SevenNet-l3i5 (machine-learned potential) gives BiAlO2S (P4mm) an incompressibility of 101 GPa.
hybrid DFT (HSE06) gives intermetallic Cu7Co (Fm-3m, #225) (remark: not the ground state) an incompressibility of 127 GPa.
SevenNet-0 (machine-learned potential) predicts that the gold indium oxide AuInO2 (R-3m, #166) has an incompressibility of 107 GPa.
PET-OMAD-S (machine-learned potential) predicts that LaInSiSn (Pmmm, #47) has an incompressibility of 70 GPa.
DFT (r2SCAN) gives MnAlSi (I4mm) an incompressibility of 188 GPa.
rVV10 gives CaGeI4 (C2/m) an incompressibility of 18 GPa.
MACE-MPA-0 (machine-learned potential) predicts that intermetallic PdCu6Zn (P4/mmm, #123) has an incompressibility of 132 GPa.
PET-OMat-S (machine-learned potential) predicts that the strontium indium selenide SrIn2Se4 (I422, #97) has an incompressibility of 26 GPa.
PET-OMat-S (machine-learned potential) predicts that Cs2Pb2Br3Cl3 (Cm) has an incompressibility of 15 GPa.
DFT (PBEsol) predicts that Sc2MoN4 (Fddd) has an incompressibility of 152 GPa.
DFT (PBEsol) predicts that ordered Ta0.5Nb0.5W (Fm-3m, #225) has an incompressibility of 258 GPa.
Stillinger-Weber (force field) predicts that the cadmium mercury zinc selenide CdHgZnSe3 (Cc, #9) has an incompressibility of 56 GPa.
DFT (PBEsol) gives intermetallic Sr2MgAl3 (Cm, #8) an incompressibility of 41 GPa.
PBEsol+D3(BJ) gives the rubidium potassium lithium selenide RbKLi2Se2 (P4mm, #99) an incompressibility of 29 GPa.
DFT (PBEsol) predicts that Ti3NbC2N2 (Cmmm) has an incompressibility of 296 GPa.
SOGGA11 predicts that SrBeSbH (P3m1, #156) has an incompressibility of 43 GPa.
DFT (PBEsol) predicts that the manganese iron germanide Mn2FeGe (P4/mmm, #123) has an incompressibility of 210 GPa.
rVV10 gives Na2PtI4Br2 (P-1, #2) an incompressibility of 18 GPa.
MACE-MPA-0 (machine-learned potential) predicts that the zinc thallium tin phosphide ZnTl2SnP4 (I-42m, #121) has an incompressibility of 63 GPa.
DFT (PBEsol) gives intermetallic Nb3CuAu2Zn6 (Cmmm, #65) an incompressibility of 151 GPa.
DFT (PBEsol) predicts that the sodium lanthanum selenide NaLaSe2 (P-3m1, #164) has an incompressibility of 33 GPa.
MACE-MPA-0 (machine-learned potential) gives Al2InBNP3 (Cm, #8) an incompressibility of 75 GPa.
SevenNet-l3i5 (machine-learned potential) predicts that Ba4As2ClBr (P2/m) has an incompressibility of 29 GPa.
SevenNet-0 (machine-learned potential) gives the mercury lead selenide Hg3Pb2Se5 (R3m, #160) an incompressibility of 32 GPa.